Calculated properties

1. Rh₂HgSe₄ in Fd-3m, #227, interstitial Se, defect formation energy minimized over growth conditions: r2SCAN with HSE06 band edges (remark: further charges may be stable) defect formation energy of the 0 charge state for EF at the valence band edge 2.04 eV
2. monoclinic aluminum orthoniobate, interstitial Nb: r2SCAN with HSE06 band edges unpaired-spin count for q = -1 0.00
3. MoₓHf₁₋ₓSe₂ (x = 0.75) in R3m, #160, disordered solid solution: r2SCAN+rVV10 mean nearest-neighbour Mo–Se distance 2.54 Å, mean nearest-neighbour Hf–Se distance 2.64 Å
4. Si (elemental silicon), Ge on a lattice site next to interstitial Si: HSE06 (remark: shallow levels aren't counted) highest stable charge state 2 e, minimum stable defect charge q -1 e